First-principles data

Within r²SCAN+rVV10, the reaction Si-O + HBr → Si-Br + H-O of one molecule with one Si-O bond in La2Si2O7 with an amorphous structure (one Si–O site (1.68 Å) chosen for a low transition state, Si attacked and bonded to 4 O, O leaving and bonded to 2 Si and 1 La at 115° and 122° to the bond, measured in the product) (remark: a learned potential made the glass; other bonds change too; the molecule splits at another bond first) is found to have a distance between the attacked Si and the leaving O of 3.31 Å, a distance between the attacked Si and the Br of the molecule of 2.27 Å, a distance between the Br of the molecule and the transferred H of 2.85 Å and an O(leaving)–H(transferred) distance of 1.01 Å.